First-principles data

LDA+SOC run on Ti2Cd (I4/mmm) finished: lowest optical phonon at the zone centre (negative if imaginary) = 113.3 cm⁻¹
r²SCAN run on InK4I3Br2 (C2/m), +3% uniaxial strain along [010] finished: longest distance from In to its first shell of neighbours = 3.555 Å, mean transverse strain = -0.314 %
SevenNet-0 (machine-learned potential) run on AgCuZrMg (F-43m) finished: volume = 17.9 Å³/atom
LDA run on Hf2CoSn3 (Cmmm) finished: computed band gap = 0.00 eV
r²SCAN run on Li2AgAs (P63/mmc) finished: formation energy = -0.55 eV/atom
HSE run on AlAu2MgCa (F222) finished: volume = 21.5 Å³/atom
r²SCAN run on SnNi6Ta (P4/mmm), -2% biaxial strain in the (110) plane finished: density of states within about 0.2 eV of the Fermi level = 0.534 states/eV per atom, energy relative to the unstrained cell = 12.15 meV/atom, mean in-plane stress, positive in tension = -8.060 GPa
SevenNet-0 (machine-learned potential) run on GaCuNb4C2 (P-6m2) (remark: without LO-TO splitting) finished: highest zone-center phonon = 595 cm-1
MACE-MPA-0 (machine-learned potential) run on Al2GaZr (I4/mmm), at 15 GPa finished: lowest optical phonon at the zone centre (negative if imaginary) = 111.4 cm⁻¹
r²SCAN run on AlGaIn3P5 (R3m) finished: computed band gap = 1.13 eV
HSE run on Au3PdScHf (Imm2) finished: formation energy = -0.86 eV/atom
r²SCAN run on InScCO (R-3m) finished: formation energy = -1.28 eV/atom